amorphous Ga₂O₃, O atom (bonded to 3 Ga; 3.90 Å from the defect) at an O vacancy holding one H (charge -1; as H on metal; the missing O was bonded to 3 Ga; nearest metals Ga at 1.6 Å, Ga at 1.9 Å, Ga at 2.1 Å, Ga at 3.2 Å and Ga at 3.4 Å) by LAK on r2SCAN geometries (remark: such values missed their lab check; a learned potential made the glass; metals trap two of the electrons) => quadrupole coupling C_Q of ¹⁷O 6.03 MHz
amorphous InGaO_x (In/Ga = 1/1), Ga atom (bonded to 4 O at 1.84 to 1.94 Å), non-defective cell, melt-quench realization 7 by LAK on r2SCAN geometries (remark: such values missed their lab check; a learned potential made the glass; the sign means little, as η is near 1) => quadrupole coupling C_Q of ⁷¹Ga 22.3 MHz
clean Ir(111), band of the up-and-down vibration of H bonded to three Ir (one mode per cell) at the reacting site after the step SiHMe3 → SiMe3* + H*, 1.0 nm² per periodic cell by r2SCAN+rVV10 (remark: not checked against measurements; the product may have lower forms) => infrared intensity (per cell, field normal to the surface) 0.0 km/mol
2H-AlN, Hf_Al, charge 0, spin 1/2, about Cs symmetry, nucleus: Al with 4 N at 1.90 to 1.92 Å, 2.98 Å from the atom with the most spin, mean of 2 alike by PBEsol on HSE06 geometries => quadrupole coupling eQVzz/h of ²⁷Al -1.78 MHz, net spin on the atom (in its Voronoi cell) 0.104 electrons
SiO₂ layer on Si₀.₅Ge₀.₅(001) strained to match silicon in-plane, Si dangling bond (backed by two Si and one Ge, a centre of the Pb family) near the interface, 0.9 Å into the Si0.5Ge0.5 from interface 1, total charge 0, reaction: Si• + H2O → Si-OH + H by RPBE (remark: one path at one site in one model; the bonds that change differ from those named; the released atom ends up bonded, not free; may include a change elsewhere in the stack; not checked against measurements) => energy of the transition state relative to the neutral dangling bond alone and H2O in the gas 1.26 eV, energy of the final state relative to the neutral dangling bond alone and H2O in the gas 0.21 eV
Al3V [I4/mmm], interstitial O next to a vacancy of V, D022 structure by RPBE (remark: not checked against measurements) => formation energy relative to that of O's most stable site (extreme Al-rich limit, where a native defect costs no energy) 0.00 eV, formation energy relative to that of O's most stable site (extreme V-rich limit, where a native defect costs no energy) 0.45 eV, formation energy relative to that of O's most stable site (chemical potentials midway between their two extremes) 0.00 eV
cubic HfC [Fm3̄m], vacancy-mediated migration of platinum, substitutional on the Hf site, paired with V_Hf by r²SCAN => Bader charge of Pt (in the lowest state) -0.35 e, magnetic moment of Pt (in the lowest state) 0 μB, relaxation volume (in the lowest state) -6.7 Å³, shortest Pt-C distance (in the lowest state) 2.24 Å
β-Si₃N₄(0001) terminated with 6.0 NH₂/nm² and 6.0 NH/nm², etch step (*N)2(*NH)SiF + HCl(g) → (*N)(*NH)SiClF + *NH (HCl breaking the Si-N back bond (to *N)), 1.50 nm² slab cell by ωB97M-V//r2SCAN+rVV10 (remark: not checked against measurements; a proton is already shared or passed in the adsorbed state) => adsorption energy before reaction (negative if bound) -1.00 eV
the aqueous cleavage of the Si-N bond of Si(NHSiH3)(OH)2-NHSiH3 (a cluster model of silicon nitride) by HF with H3PO4, 3 further explicit waters, etchant at 1 mol/L, its parts already together, associative path by PBE0-D3(BJ)/SMD//B3LYP-D4 (remark: this method missed its lab check; the change with temperature is unreliable; ωB97M-V's Si-N barriers are far below those from measured etch rates) => log10 of the Eyring rate per bond in s⁻¹ (80 °C, 1 mol/L of preassociated etchant) 5.4, log10 of the Eyring rate per bond in s⁻¹ (160 °C, 1 mol/L of preassociated etchant) 4.7
4H-SiC, (P_Si–C_Si) defect complex, lowest-energy structure taken separately for each charge by DD-r2SCAN (remark: not checked against measurements) => relaxation volume (charge +1, Fermi level at the valence band top) -12.3 Å³, relaxation volume (charge +1, Fermi level at the conduction band bottom) -11.8 Å³, slope of the formation energy with tensile biaxial strain in the (001) plane (charge +1, Fermi level at the valence band top) 298 meV/%, slope of the formation energy with tensile strain under uniaxial stress along [100] (charge +1, Fermi level at the valence band top, minimum over orientations) 113 meV/%, slope of the formation energy with tensile strain under uniaxial stress along [100] (charge +1, Fermi level at the valence band top, maximum over orientations) 128 meV/%
amorphous phase of In-Ga-Zn-O with 1:2:1 cation stoichiometry, O atom (bonded to 2 Ga and 1 Zn at 1.83 to 1.95 Å), non-defective cell, melt-quench realization 8 by LAK on r2SCAN geometries (remark: such values missed their lab check; a learned potential made the glass) => quadrupole coupling C_Q of ¹⁷O 4.56 MHz
SiH₃N(CH₃)₂ adsorbed on the silicon-terminated (112) face of tetragonal WSi₂ already covered with 18.5 tungsten atoms per square nanometer, slab cell with a surface area of 1.24 nm² by rev-vdW-DF2 (remark: a pose with a barely broken bond is lower; an adsorbed state may be short-lived; it may split as it lands; the layer is metastable) => net Bader charge on the adsorbate -0.73 e, work function change on adsorption -0.53 eV, highest harmonic wavenumber of the adsorbate 3007 cm-1
the reaction SiClF3* → SiClF2* + F* on Si/Ti-terminated Ti5Si3(0001) by RPBE//rev-vdW-DF2 (remark: the program warned about an electronic state; the barrier may be too low, as DFT didn't follow the whole path) => activation barrier from the adsorbed reactant 0.09 eV, energy of the transition state relative to the gas-phase reactant -0.71 eV
amorphous GaZnO_x (Ga/Zn = 5/1), Ga atom (bonded to 5 O; to 6 O without the defect; 3.87 Å from the defect) at an O vacancy holding two H (charge +2; as one H on metal and a hydroxyl; the missing O was bonded to 3 Ga; nearest metals Ga at 1.8 Å, Ga at 1.8 Å, Ga at 2.5 Å, Ga at 3.3 Å and Ga at 3.4 Å) by r²SCAN (remark: such values missed their lab check; a learned potential made the glass) => quadrupole coupling C_Q of ⁷¹Ga 25.5 MHz, field-gradient asymmetry η 0.72
amorphous GaZnO_x (Ga/Zn = 1/5), O atom (bonded to 4 Zn at 1.85 to 2.06 Å), non-defective cell, melt-quench realization 3 by r2SCAN with semicore states (remark: such values missed their lab check; a learned potential made the glass) => quadrupole coupling C_Q of ¹⁷O 1.93 MHz
polar Pca2_1 Hf₀.₅Zr₀.₅O₂(001) slab between the N faces of two TiN(111) electrodes shorted together, 8 cation planes thick, ordered alloy, rock-salt TiN strained to fit the film, abrupt single-domain model, polarization counted from cubic fluorite, with 1/2 O added and 1/2 H added for each outermost cation at its top interface, polarized toward the top interface, planes counted from the interface that the polarization points away from by r2SCAN+rVV10 (remark: not checked against measurements; an electrode reconstructed) => out-of-plane polar cation-anion offset in cation plane 8 0.31 Å
α-Al2O3 [R-3c], Mg on Al's site next to Zn on Al's site, charge +1, spin 3/2, about C1 symmetry, nucleus: O with 3 Al at 1.87 to 2.06 Å and 1 Mg at 2.33 Å, with the most spin by r2SCAN on HSE06 geometries (remark: in a test radical the isotropic part was over 25% off the all-electron value) => isotropic ¹⁷O hyperfine coupling a -26.1 MHz, axial ¹⁷O hyperfine coupling b (A∥ = a + 2b) -31.2 MHz
Sn_Ga-H complex near the a-HfO₂/a-InGaZnO₄ interface, z = 1.2 Å into amorphous InGaZnO₄, with z = 0 at interface 1 by HSE06 (remark: one site in one model; includes a wider rearrangement of the stack; an unsure charge correction; not checked against measurements) => passivation reaction energy (negative if exothermic) exchanging atoms with H2 molecules (Fermi level at mid-gap of amorphous InGaZnO4) -1.96 eV
zinc-blende GaP [F-43m], Pd on Ga's site, net spin 2 μB at charge -1 and 1 μB at charge -2 by DD-r2SCAN (remark: the spin is unsure; such barriers missed their lab check, and real ones can be far lower) => Marcus capture barrier (electron capture at charge -1) 0.72 eV, Marcus capture barrier (hole capture at charge -2) 2.45 eV
cubic BAs [F4̄3m], Au_B by G0W0@r2SCAN + r2SCAN relaxation energies (remark: spin-orbit coupling matters here, and is left out; less sure for a partly filled d or f shell; a charge may not be stable; not converged with the cell's size; not checked against measurements) => transition level above valence band (-1/-2) 1.69 eV
aqueous-phase Si–C scission by HF in the SiF₃-C(SiH₃)₃ cluster model of SiC or SiCO, 1 M etchant, 3 more waters treated explicitly, associative channel by LC-ωPBE-D3(BJ)/SMD//B3LYP-D4 (remark: this method missed its lab check) => Gibbs energy barrier at 25 °C (largest rise from the reactants or any minimum reached first) 142.9 kJ/mol, log10 of the Eyring rate per bond in s⁻¹ (25 °C, 1 mol/L of etchant) -12.2
Ga migration in bulk Ru by GGA-PBEsol (remark: the same calculation in r2SCAN missed its lab check) => migration barrier of the pair of substitutional Ga and a vacancy on Ru sites 2.24 eV
the reaction HCHO* → CH2* + O* on Mo(110) precovered with 2.3 (EtCp) per nm², 1.75 nm² cell by harmonic transition-state theory on optB88-vdW//rev-vdW-DF2 (remark: the same calculation in rev-vdW-DF2 missed its lab check on clean surfaces' barriers) => log10 of the forward rate constant in s⁻¹ (200 °C) 8.6, log10 of the forward rate constant in s⁻¹ (300 °C) 9.4, log10 of the forward rate constant in s⁻¹ (400 °C) 10.0, log10 of the backward rate constant in s⁻¹ (300 °C, per site at unit coverages) -4.7
N_O-H complex near the a-Al₂O₃/a-InGaZnO₄ interface, z = 6.6 Å into amorphous InGaZnO₄, with z = 0 at interface 2 by r²SCAN (remark: one site in one model; one charge is only metastable; the glass itself may hold the carrier; the passivant doesn't stay bonded at the defect; includes a wider rearrangement of the stack; an unsure charge correction; its depth differs with its charge; the same calculation in HSE06 missed its lab check) => transition level above valence band of amorphous InGaZnO4 (+6/+5) 2.35 eV, transition level above valence band of amorphous InGaZnO4 (+3/+2) -0.09 eV
α-quartz GeO₂ [P3₁21], (Y_Ge–Si_Ge) defect complex, charge -1, C1 symmetry, local vibrational mode: the 4th highest of 7, in a phonon gap by r²SCAN (remark: its lab check passed, but had no case like this; the structure may be metastable in r2SCAN; may lie within the host's longitudinal optical band) => harmonic wavenumber 638 cm-1, harmonic wavenumber (³⁰Si in place of ²⁸Si at the defect's Si) 632 cm-1
amorphous InGaO_x (In/Ga = 2/1), O atom (bonded to 3 In and 1 Ga at 1.96 to 2.34 Å), non-defective cell, melt-quench realization 8 by LAK on r2SCAN geometries (remark: such values missed their lab check; a learned potential made the glass) => quadrupole coupling C_Q of ¹⁷O 2.80 MHz
oxygen vacancy in amorphous indium–zinc oxide (In:Zn atomic ratio 1:3), 153-atom supercell, sample 3 by HISS + transition-state theory with r2SCAN prefactors (remark: a learned potential made the glass; not checked against measurements) => log10 of the defect's diffusivity in cm²/s (charge +2, at 100 °C) -26.0
bare In₀.₅Ga₀.₅As (110) substrate, C atom (bonded to 2 O and C) of intact adsorbed acetic acid, adsorbed at an areal density of 0.69/nm² by r2SCAN on r2SCAN+rVV10 geometries (remark: the alloy is an ordered stand-in; less sure, as electrons probably drifted into a level that the hole pulls down) => Bader charge of C (with the core hole, counting its charge) 0.39 e, adsorbate's gain of Bader electrons with the core hole (which overstates the charge transfer) 0.67
C vacancy near the SiO₂/4H-SiC(112̄0) interface, distance to interface 1: 0.7 Å, within 4H-SiC, site coordination: 4 Si by r²SCAN (remark: one site in one model; includes a wider rearrangement of the stack; not converged with the cell's size; the same calculation in HSE06 missed its lab check) => transition level above valence band of 4H-SiC (+2/+1) 0.73 eV
amorphous InGaO_x (In/Ga = 3/1), In atom (bonded to 6 O; 2.53 Å from the defect) at an O vacancy (charge +2; the missing O was bonded to 2 In and 1 Ga; nearest metals Ga at 2.3 Å, In at 2.5 Å, In at 2.5 Å, Ga at 2.6 Å and In at 2.9 Å) by r²SCAN (remark: such values missed their lab check, which had only other elements; a learned potential made the glass) => quadrupole coupling C_Q of ¹¹⁵In -277 MHz, field-gradient asymmetry η 0.46
clean silicon (111)-2×2 with adatoms, band of the symmetric Si-H stretch of SiH3 bonded to Si (one mode per cell) at the reacting site after the step Si2H6(g) → Si2H5* + H* (at an adatom and the nearest rest atom (bare Si and bare Si)), 1.5 nm² per periodic cell by rev-vdW-DF2 (remark: not checked against measurements; the product may have lower forms) => infrared intensity (per cell, field normal to the surface) 0.4 km/mol
hydrolytic cleavage of Si(CH₃)₃-OH (model cluster for low-k SiOCH) at its Si–O bond with the aid of H₃PO₄ in aqueous medium, 1 M etchant, 3 more waters treated explicitly, associative channel by B3LYP-D4/C-PCM (remark: this method missed its lab check) => Gibbs energy rise at 25 °C (between the two points that set ωB97M-V's barrier) 79.9 kJ/mol